gallium on the silicon site near the interface of Si3N4 on polar-face Al0.25Ga0.75N, 2.8 Å into the amorphous Si3N4 from interface 2, the N face, (000-1), of Al0.25Ga0.75N against Si3N4, at a site bonded to 4 N by TASK (remark: one site in one model; one charge is only metastable; not converged with the cell's size; the same calculation in HSE06 missed its lab check) => E(-1/-2) − EV, with EV of Al0.25Ga0.75N 4.82 eV, E(-2/-3) − EV, with EV of Al0.25Ga0.75N 4.03 eV
•N≡Ga3 dangling bond with an added F, near the interface of SiO2 on polar-face Al0.25Ga0.75N, 1.1 Å deep in Al0.25Ga0.75N, interface 2, N-face (000-1) Al0.25Ga0.75N/SiO2 by HSE06 (remark: one site in one model; a metastable level; a lower structure may be missing; the carrier is trapped on other atoms nearby; this method missed its lab check) => E(+1/0) − EV, with EV of Al0.25Ga0.75N 0.77 eV